Mo [Im-3m], randomly placed Mn atoms on Mo sites, 3.0 per 100 lattice sites, begun with parallel moments | GGA-PBEsol | site-averaged absolute magnetic moment: 0.08 μ_B | maximum absolute atomic magnetic moment: 2.21 μ_B
one bromine atom introduced into the amorphous TiSi structure, in one cell, at the highest saddle of the easiest endless path, with nearby atoms Ti 2.42, Ti 2.52, Ti 2.55, Si 2.56, Ti 2.56, Si 2.77, Ti 2.77 Å away, without zero-point energy | RPBE on rescaled r2SCAN geometries (remark: not checked against measurements; an unconverged hop may be higher; the chain of hops may not join up in DFT; for H in metallic glasses such barriers are mostly above the measured ones; a learned potential made the glass) | per-atom permeation barrier relative to gaseous Br$_2$: 3.11 eV
2×1-reconstructed Si(100) slab with both atoms of every dimer singly Cl-terminated, O atom (in C4H11O3P; bonded to P, and to Si of the surface) of reacted BuPO3H2 (bonded to the surface, from which Cl came loose), at a coverage of 0.42/nm² | r2SCAN on r2SCAN+rVV10 geometries (remark: other products may be lower) | ground-state q$_{Bader}$(O): -1.61 e | final-state partial charge on O from Bader analysis, including the charge of the core hole: -0.94 e | Bader electrons gained by the adsorbate upon core-hole creation (overestimates the charge transfer): 0.20
hydroxylated monoclinic ZrO2(-111), with 2.3 terminal OH, 2.3 bridging OH and 2.3 H2O per nm², etch step HBr(g) → Br (on 1 Zr) + H (on 1 O) (HBr splitting its H-Br bond, starting over Zr and O), 1.33 nm² cell | r2SCAN+rVV10 | scissile Br–H bond length in the transition structure: 1.43 Å | lower bound on the magnitude of the TS imaginary frequency: 275 1/cm
aqueous cleavage of the Si-O bond of Si(C(CH3)3)(CH3)2-OSiH3 (a cluster model of a silylated oxide or low-k film) by HF2⁻, adduct-free direct pathway, 1 M etchant, 3 added explicit waters | ωB97M-V/SMD//B3LYP-D4 (remark: this method missed its lab check) | ΔG(separated reactants → reactant complex) at 25 °C: 27.2 kJ mol⁻¹ | activation free energy with respect to the isolated reactants at 25 °C (Si–O scission with Si–F formation and H transfer): 97.1 kJ mol⁻¹ | relative free energy of the product complex (PC) at 25 °C, with the sum of the isolated reactants set to zero: 26.2 kJ mol⁻¹
interstitial O atom close to the interface between SiO$_2$ and 4H-SiC(1$\bar{1}$00), 0.1 Å past interface 2 into the amorphous SiO$_2$, for q = +2 bound to 3 Si, for q = -2 bound to 2 Si, E$_F$ at the 4H-SiC valence-band edge, reference O$_2$ molecules | r²SCAN (remark: one site in one model; includes a wider rearrangement of the stack; the defect moves or rebonds away from this site; not checked against measurements) | ΔE$_f$, charge state +1: -2.32 eV
clean Ti(0001), surface Ti atom (bonded to H and 9 Ti, and to 2 O of the adsorbate; 0.1 Å below the adsorbate-free surface's top heavy atom) beside reacted HCOOH (split into CHO2 (on Ti) and H (on Ti)), at a coverage of 0.84/nm² | RPBE ΔSCF on r2SCAN+rVV10 geometries (remark: its lab check passed, but had no case like this; other products may be lower) | E$_B$(Ti 2p3/2) (E$_F$ = 0, calibrated to one experimental line): 453.92 eV | Ti 2p3/2 CLS relative to the substrate component: 0.18 eV
4H-SiC [P6$_3$mc, no. 186], Be$_\text{Si}$-S$_\text{C}$ associate, minimum-energy configuration at every charge state | DD-r2SCAN (remark: not checked against measurements) | Ω$_{rel}$ for q = +1 with E$_F$ at the valence-band maximum: 7.5 Å³ | defect relaxation volume in charge state +1 at E$_F$ = E$_{CBM}$: 7.9 Å³ | dE_f/dε_∥ ((001) biaxial strain, tension positive, charge state +1, E$_F$ = E$_{VBM}$): -210 meV/% | strain derivative of the defect formation energy for uniaxial stress along [100] (tensile strain positive), charge state +1, E$_F$ at the VBM, minimum over defect orientations: -110 meV/% | max. dE_f/dε over orientations (uniaxial stress ∥ [100], tensile ε > 0, q = +1, E$_F$ = E$_{VBM}$): -63 meV/%
Mo-site Al substitution at the coincidence interface joining tetragonal MoSi$_2$(110) to O-terminated α-quartz-type SiO$_2$(0001), solute at the most compressed of the Mo sites, 1.59 nm² of interface per solute, matching 9:7 surface unit cells, rotated 19°, SiO$_2$ at 4.4% and 4% strain | r²SCAN (remark: not checked against measurements; an idealized interface, with no sites tried inside the SiO2; the partner has distorted) | solute segregation energy, referenced to a substitutional site in bulk MoSi$_2$ (negative values favour segregation): -1.20 eV
amorphous In-Ga-Zn-O (In:Ga:Zn = 2:1:2), Zn atom (bonded to 4 O; 3.65 Å from the defect) at an O vacancy (charge +2; the missing O was bonded to 2 In and 1 Ga; nearest metals Ga at 2.0 Å, In at 2.4 Å, In at 2.4 Å, Zn at 3.1 Å and Ga at 3.3 Å) | LAK on r2SCAN geometries (remark: such values missed their lab check; a learned potential made the glass) | C_Q(⁶⁷Zn): 16.1 MHz
TS of the protolysis In(CH$_3$)$_3$(g) + (CH$_3$)$_3$CNH$_2$(g) → In((CH$_3$)$_3$CNH)(CH$_3$)$_2$(g) + CH$_4$(g), on the S = 0 spin surface | ωB97X-D3(BJ) | magnitude of the imaginary vibrational frequency: 1602 1/cm | additional inter-reactant In–H bond distance: 2.08 Å | Mayer bond index of the additional In–H bond joining the two reactants: 0.12 | Σq_Hirshfeld (atoms of reactant 1): 0.01 e
reaction Rh(EtCp)(cod)* → Rh(cyclo[C(CHCH3)CHCHCHCH])(cod)* + H* on Rh(211) precovered with 7.9 NH per nm², 1.78 nm² cell, cod: 1,5-cyclooctadiene | harmonic transition-state theory on r2SCAN+rVV10//rev-vdW-DF2 (remark: the same calculation in rev-vdW-DF2 missed its lab check on clean surfaces' barriers; the slab's lower magnetic state isn't used; may be too fast, as any rise to the separated fragments isn't counted) | log10(k$_f$/s⁻¹) at 200 °C: 5.6 | log10(k$_f$/s⁻¹) at 300 °C: 6.8 | log10(k$_f$/s⁻¹) at 400 °C: 7.7
phosphorus segregated at the Rh(111)∥Ti(0001) coincidence interface, area per solute 1.00 nm², surface cell ratio 16:13, relative rotation 13.9°, residual Ti strain 1.6% / 1.6% | r²SCAN (remark: not checked against measurements; an idealized interface, with no sites tried inside the Ti; the conductor would break within itself first) | solute segregation energy from a bulk Rh substitutional site to the Ti fracture surface (negative = favourable): -1.80 eV
InP [F$\bar{4}$3m, no. 216], V_In defect at the 90° Shockley partial with In core, Burgers vector 1/6⟨112⟩, line along ⟨110⟩, glide plane (111), core structure: glide set, with the double-period reconstruction, one defect per 16.7 Å of line | r²SCAN (remark: a neighbour fills the vacancy at the core or in the bulk) | distance of the lowest-energy site from the dislocation core centre, charge state +1: 1.2 Å
Zn_6 on clean β-Si$_3$N$_4$(0001), best structure from the search, no reaction with the substrate | r2SCAN+rVV10 (remark: this method missed its lab check; the intact adatom is only metastable; the surface is metastable, as it has a lower form; the flat form isn't level) | energy gain per atom on clustering of isolated adatoms (positive if clustering is favourable): 0.14 eV | E_(N−1) + E$_1$ − E$_N$ (adsorbed clusters and isolated adatom): -0.02 eV
polar orthorhombic (Pca21) ZrO2 with Er on 6.25% of the cation sites and compensating vacancies on 1.56% of the O sites, (111) film at -2% biaxial strain, one quasi-random Zr30Er2O63 cell, uniform polarization reversal with oxygen crossing the cation planes, through Pbcm | HSE06 on r2SCAN+rVV10 geometries (remark: not checked against measurements) | barrier height for polarization switching: 152.8 meV per formula unit